Simulation summary

ZnBeO2 (P4_12_12)
functional: r2SCAN meta-GGA
mass density: 4.73 g cm⁻³
energy relative to competing phases: 56 meV/atom
E_coh: 4.96 eV atom⁻¹

La3BiN (Pm-3m)
functional: r²SCAN+rVV10
mass density: 8.04 g cm⁻³
E_coh: 5.19 eV atom⁻¹
N(E_F): 0.79 per eV per atom

Zr5O2N5 (C2/m)
functional: r2SCAN meta-GGA
mass density: 6.45 g cm⁻³
energy relative to competing phases: 58 meV/atom
E_coh: 7.11 eV atom⁻¹
N(E_F): 0.09 per eV per atom

Cu7Mn4InGe4Se16 (P1)
functional: HSE06 hybrid DFT
mass density: 5.11 g cm⁻³
energy relative to competing phases: 63 meV/atom

Mg6B14O26(SO4) (R3)
functional: r2SCAN meta-GGA
mass density: 2.95 g cm⁻³
energy relative to competing phases: 54 meV/atom
E_coh: 6.23 eV atom⁻¹

L21 Fe2TaAl
functional: r2SCAN meta-GGA
mass density: 10.52 g cm⁻³
energy relative to competing phases: -36 meV/atom
E_coh: 5.51 eV atom⁻¹

K2C2O4·H2O (C2/c)
functional: r²SCAN+rVV10
mass density: 2.27 g cm⁻³
energy relative to competing phases: 47 meV/atom
E_coh: 4.84 eV atom⁻¹

OsGaAl (Fdd2)
functional: r2SCAN meta-GGA
mass density: 11.41 g cm⁻³
energy relative to competing phases: 20 meV/atom
E_coh: 5.28 eV atom⁻¹

Zr4Ta4N11 (C2/m)
functional: r2SCAN meta-GGA
mass density: 8.62 g cm⁻³
energy relative to competing phases: 34 meV/atom
E_coh: 7.14 eV atom⁻¹
N(E_F): 0.17 per eV per atom

Sb2P3N7 (P-421m)
functional: r²SCAN+rVV10
mass density: 5.15 g cm⁻³
E_coh: 4.35 eV atom⁻¹

Li2Mg3SnP4 (P-3m1)
functional: r2SCAN meta-GGA
mass density: 2.69 g cm⁻³
energy relative to competing phases: 89 meV/atom
E_coh: 3.13 eV atom⁻¹

Bi2GeO5 (Cmc21)
functional: r2SCAN meta-GGA
mass density: 8.09 g cm⁻³
energy relative to competing phases: 9 meV/atom
E_coh: 4.36 eV atom⁻¹